* Nb2CaSrO6 (I-42m), Mg_Ca center, on 1 of 4 sublattice sites: r2SCAN+SOC energy of substitution 2.4 eV
* MnTe2 (Cmcm), Nb_Mn center, on 1 of 8 sublattice sites: MACE-MPA-0 (machine-learned potential) (remark: doubtful: it includes the strain energy of another functional's geometry) energy of substitution -0.6 eV
* ZrHf4S10 (P-3m1), In_Hf center (site 2 of 2), on 1 of 12 sublattice sites: LDA (remark: doubtful: it includes the strain energy of another functional's geometry) energy of substitution 4.6 eV
* Au3ScO6 (P-1), Pt_Au center (site 1 of 3), on 1 of 9 sublattice sites: PET-OMat-S+D3(BJ) (machine-learned potential) energy of substitution -0.4 eV
* Hf2SSe3, Sb_Se center (site 1 of 3) in a sheet, on 1 of 18 sublattice sites: r2SCAN+SOC (remark: doubtful: it includes the strain energy of another functional's geometry) energy of substitution 3.0 eV
* TaMo2 (I4/mmm), Fe substituting for Mo, 1 in 18: r²SCAN energy of substitution 1.2 eV
* beta-AlAgO2, Cd_Ag center, on 1 of 8 sublattice sites: PET-OMAD-S (machine-learned potential) energy of substitution -0.8 eV
* PtZnLa2O6 (C2/m), Ga_Zn center, on 1 of 4 sublattice sites: WC (remark: doubtful: it includes the strain energy of another functional's geometry) energy of substitution 0.3 eV
* 2H-SnS2 (P-3m1), Co substituting for Sn, 1 in 9: HSE (remark: doubtful: it includes the strain energy of another functional's geometry) energy of substitution 1.5 eV
* Rh4TiCa2As3 (P-4m2), Sb_As center (4-fold site), on 1 of 9 sublattice sites: HSE energy of substitution 0.4 eV
* Ga7InP8 (R3m), C_P center (site 3 of 8), on 1 of 24 sublattice sites: GGA-PBEsol energy of substitution 2.7 eV
* Pt2Si3 (P63/mmc), Ga_Si center (6-fold site), on 1 of 24 sublattice sites: r²SCAN energy of substitution -0.7 eV
* In3SbTe6 (P21/m), Pb_Sb center, on 1 of 4 sublattice sites: LDA energy of substitution -0.5 eV
* Nb4Sr3O12 (Im-3), Hf_Nb center, on 1 of 8 sublattice sites: LDA (remark: doubtful: it includes the strain energy of another functional's geometry) energy of substitution -2.7 eV
* Hg3Zn2Te5 (Cm), Bi substituting for Te (site 4 of 5), 1 in 15: SevenNet-0 (machine-learned potential) energy of substitution 0.9 eV
* Zr5Te4 (I4/m), Bi substituting for Zr (12-fold site), 1 in 15: GGA-PBEsol energy of substitution 1.0 eV
* CrPd5Te (P4/mmm), I substituting for Te, 1 in 4: r2SCAN+rVV10 (remark: not the ground state; doubtful: it includes the strain energy of another functional's geometry) energy of substitution 1.3 eV
* GaAlPSb (P-4m2), Si substituting for P (next to 4 Al), 1 in 8: MACE-MPA-0+D3(BJ) (machine-learned potential) energy of substitution 1.5 eV
* CoIrLa6 (R-3), Pd_Co center, on 1 of 4 sublattice sites: HSE energy of substitution -1.8 eV
* As2Se3 (C2/m), B_As center (6-fold site), on 1 of 12 sublattice sites: TM (remark: doubtful: it includes the strain energy of another functional's geometry) energy of substitution 1.0 eV
* GaIr5Mg2B2 (P4/mbm), In_Ga center, on 1 of 4 sublattice sites: LDA (remark: doubtful: it includes the strain energy of another functional's geometry) energy of substitution 1.4 eV
* CuPt7 (Fm-3m), Sn_Cu center, on 1 of 4 sublattice sites: r²SCAN (remark: doubtful) energy of substitution -0.9 eV
* Al3ZnAu4Sr2 (C222), Pt_Au center (site 1 of 3), on 1 of 12 sublattice sites: SevenNet-l3i5 (machine-learned potential) energy of substitution -0.8 eV
* AlGaBAs3 (Pm), Si_As center (site 6 of 6), on 1 of 24 sublattice sites: PET-OMat-S (machine-learned potential) energy of substitution 0.5 eV